* C16H30Si2 [P-1], at 2 GPa: HSE06+D3(BJ) (remark: without LO-TO splitting) highest zone-center phonon frequency 3187 cm⁻¹
* C2H4N2S2 [No. 14], under an applied pressure of 4 GPa: rVV10 (remark: without LO-TO splitting) highest zone-center phonon frequency 3046 cm⁻¹
* NaMg3CdP3 [Pmm2]: PET-OMat-S (machine-learned potential) (remark: without LO-TO splitting) highest zone-center phonon frequency 342 cm⁻¹
* P4SO6 [No. 14], under an applied pressure of 3 GPa: r2SCAN+D3(BJ) (remark: without LO-TO splitting) highest zone-center phonon frequency 978 cm⁻¹